Formula & Symmetry & Theory & Result \\
\hline
NaGdTiO4 & Pbcm & r2SCAN & oxygen 2p occupation number per atom 4.9; occupied O 2p band centre relative to the VBM -1.93 eV \\
triclinic BaV3B4O12 & No. 1 & r2SCAN+U & barium 5p occupation number per atom 5.9; occupied Ba 5p band centre relative to the VBM -11.47 eV; vanadium 3d occupation number per atom 3.0; occupied V 3d band centre relative to the VBM -2.89 eV; boron 2p occupation number per atom 1.0; occupied B 2p band centre relative to the VBM -6.20 eV \\
Cs2VOF4·H2O & C2/c & r2SCAN+U & cesium 5p occupation number per atom 6.0; occupied Cs 5p band centre relative to the VBM -7.49 eV; vanadium 3d occupation number per atom 2.9; occupied V 3d band centre relative to the VBM -3.37 eV; oxygen 2p occupation number per atom 4.9; occupied O 2p band centre relative to the VBM -4.06 eV \\
orthorhombic Ca2MgAg intermetallic & No. 38 & r2SCAN & silver 4d occupation number per atom 9.9; E_F-referenced center of mass of the occupied Ag 4d partial DOS -5.02 eV \\
tetragonal cesium tin oxide (CsSn4O8) & No. 87 & r2SCAN & oxygen 2p occupation number per atom 5.0; E_F-referenced center of mass of the occupied O 2p partial DOS -6.13 eV \\
orthorhombic CdTlKGeTe4 & No. 23 & r2SCAN+rVV10 & tellurium 5p occupation number per atom 4.5; occupied Te 5p band centre relative to the VBM -1.71 eV \\
rhombohedral lanthanum gold fluoride (LaAu3F12) & No. 167 & r2SCAN & fluorine 2p occupation number per atom 5.5; occupied F 2p band centre relative to the VBM -2.74 eV \\
monoclinic LaNi3PdGa intermetallic & No. 10 & r2SCAN & palladium 4d occupation number per atom 9.3; E_F-referenced center of mass of the occupied Pd 4d partial DOS -3.48 eV; gallium 4s occupation number per atom 1.2; E_F-referenced center of mass of the occupied Ga 4s partial DOS -7.47 eV; gallium 4p occupation number per atom 2.5; E_F-referenced center of mass of the occupied Ga 4p partial DOS -3.48 eV \\
monoclinic Mo2Sc4C3S3 & No. 15 & r2SCAN & scandium 3d occupation number per atom 1.8; molybdenum 4d occupation number per atom 5.0; E_F-referenced center of mass of the occupied Mo 4d partial DOS -3.50 eV; carbon 2p occupation number per atom 3.3; E_F-referenced center of mass of the occupied C 2p partial DOS -3.61 eV; sulfur 3p occupation number per atom 4.7 \\
tetragonal Pd9Au2Sn intermetallic & No. 123 & r2SCAN & tin 5p occupation number per atom 2.4; E_F-referenced center of mass of the occupied Sn 5p partial DOS -4.28 eV \\
tetragonal Ta2VGa2 intermetallic & No. 127 & r2SCAN & gallium 4p occupation number per atom 2.4; E_F-referenced center of mass of the occupied Ga 4p partial DOS -3.25 eV \\
tetragonal yttrium iron iridium silicide (Y2FeIrSi2) & No. 115 & r2SCAN & silicon 3p occupation number per atom 3.0; E_F-referenced center of mass of the occupied Si 3p partial DOS -3.44 eV \\